{"formula": "perovskite NiNdO3", "sg": "No. 62", "xc": "PBE", "formation energy [eV per atom]": -2.09}
{"formula": "SnNi", "sg": "No. 191", "xc": "PBE", "formation energy [eV per atom]": -0.21, "experiment": "SnNi (phase not stated): formation enthalpy -62.7 kJ/mol (298 K)"}
{"formula": "RbNbTeO6", "sg": "P312", "xc": "r²SCAN+rVV10", "formation energy [eV per atom]": -2.01}
{"formula": "AlLaCO", "sg": "No. 129", "xc": "r2SCAN", "formation energy [eV per atom]": -1.62}
{"formula": "BeIr2AcB", "sg": "No. 43", "xc": "PBE", "formation energy [eV per atom]": -0.66}
{"formula": "MgNiSb", "sg": "I4/mmm", "xc": "r²SCAN+rVV10", "formation energy [eV per atom]": -0.17}
{"formula": "Ir3Ca2Li", "sg": "No. 166", "xc": "r2SCAN", "formation energy [eV per atom]": -0.45}
{"formula": "double perovskite IrLa2NaO6", "xc": "r2SCAN", "formation energy [eV per atom]": -2.51}